{"compound": "OS3Si2", "space_group": "P2/c", "method": "r2SCAN+rVV10", "formation energy from the elements [eV/atom]": -1.27}
{"compound": "BiCs5P2Sn", "space_group": "P21/c", "method": "r2SCAN+rVV10", "formation energy from the elements [eV/atom]": -0.52}
{"compound": "Bi8Cr3Fe5O24", "space_group": "P1", "method": "r2SCAN+U", "formation energy from the elements [eV/atom]": -1.64}
{"compound": "Sc3Ni2In3", "space_group": "P-62m", "method": "r2SCAN", "formation energy from the elements [eV/atom]": -0.53}